Simulation summary

Task: estimate the r2SCAN+D3(BJ) result for an atomically thin sheet of 1T-TaTe$_2$ (P$\bar{3}$m1, no. 164) (4-layer stack).
Answer: cleavage energy 0.45 J/m^2

Q: What does r2SCAN+D3(BJ) give for an atomically thin sheet of GeAsSe (C2/m, no. 12) (1 layer thick)?
A: The cleavage energy is 0.35 J/m^2.

Q: What does r2SCAN+D3(BJ) give for an atomically thin sheet of NbW$_3$S$_8$ (Pm, no. 6) (2-layer stack)?
A: The cleavage energy is 0.52 J/m^2.

Q: What does r2SCAN+D3(BJ) give for a sheet of Mo5S7SeTe2 (Cm) (2 layers)?
A: The cleavage energy is 0.46 J/m^2.

Q: What does SCAN+rVV10 give for a sheet of PdSnSe4 (C2/m) (2 layers)?
A: The cleavage energy is 0.35 J/m^2.

Q: What does PET-OMAD-S+D3(BJ) (machine-learned potential) give for a sheet of CoAsO4 (C2/m) (4 layers)?
A: The cleavage energy is 0.47 J/m^2.

Q: What does rVV10 give for an atomically thin sheet of Ge$_3$S$_2$I$_2$ (C2/m, no. 12) (1 layer thick)?
A: The cleavage energy is 0.38 J/m^2.

Q: What does r2SCAN+rVV10 give for an atomically thin sheet of Pb$_2$CdO$_2$Cl$_2$ (C2/m, no. 12) (2-layer stack)?
A: The cleavage energy is 0.37 J/m^2.

Q: What does r2SCAN+D3(BJ) give for an atomically thin sheet of TiSnS$_3$Se (Cm, no. 8) (1 layer thick)?
A: The cleavage energy is 0.32 J/m^2.

Task: estimate the rVV10 result for a sheet of TiNiSnS3 (P21/m) (3 layers).
Answer: cleavage energy 0.78 J/m^2

Q: What does r2SCAN+rVV10 give for a sheet of WO2Cl2 (Cc) (2 layers)?
A: The cleavage energy is 0.19 J/m^2.

Task: estimate the rVV10 result for a sheet of Co2Te2ClBr (Pmm2) (2 layers).
Answer: cleavage energy 0.42 J/m^2

Task: estimate the LDA result for an atomically thin sheet of Ge$_3$Te$_4$ (R$\bar{3}$m, no. 166) (1 layer thick) (remark: doubtful).
Answer: cleavage energy 0.33 J/m^2

Q: What does HSE06+D3 give for a sheet of ZrSnS3Se (Cm) (2 layers)?
A: The cleavage energy is 0.22 J/m^2.

Q: What does r2SCAN+D3(BJ) give for an atomically thin sheet of Hf$_4$ZrS$_5$Se$_5$ (Cm, no. 8) (2-layer stack)?
A: The cleavage energy is 0.36 J/m^2.

Q: What does PET-OMAD-S+D3(BJ) (machine-learned potential) give for an atomically thin sheet of AgPbI$_3$ (Cmc2$_1$, no. 36) (2-layer stack)?
A: The cleavage energy is 0.39 J/m^2.

Task: estimate the HSE06+D3 result for an atomically thin sheet of ScBiSb$_2$Se$_6$ (Cm, no. 8) (1 layer thick).
Answer: cleavage energy 0.23 J/m^2

Q: What does r2SCAN+D3(BJ) give for an atomically thin sheet of VSe$_5$ (Cmcm, no. 63) (2-layer stack)?
A: The cleavage energy is 0.34 J/m^2.

Q: What does MACE-MPA-0+D3(BJ) (machine-learned potential) give for an atomically thin sheet of Nb$_3$SBr$_7$ (P3m1, no. 156) (3-layer stack)?
A: The cleavage energy is 0.33 J/m^2.

Q: What does r2SCAN+D3(BJ) give for an atomically thin sheet of TiSn$_2$S$_2$Se$_4$ (C2/m, no. 12) (2-layer stack)?
A: The cleavage energy is 0.33 J/m^2.

Q: What does rVV10 give for a sheet of Sn2Se3 (P-3m1) (1 layer)?
A: The cleavage energy is 0.46 J/m^2.

Q: What does rVV10 give for an atomically thin sheet of InAlS$_3$ (C2/m, no. 12) (1 layer thick)?
A: The cleavage energy is 0.34 J/m^2.

Q: What does rev-vdW-DF2 give for a sheet of WO2F2 (Cc) (2 layers)?
A: The cleavage energy is 0.29 J/m^2.

Task: estimate the HSE06+D3 result for an atomically thin sheet of CoC$_4$N$_2$H$_8$O$_4$ (C2/m, no. 12) (2-layer stack) (remark: doubtful: two programs disagree under rVV10).
Answer: cleavage energy 0.51 J/m^2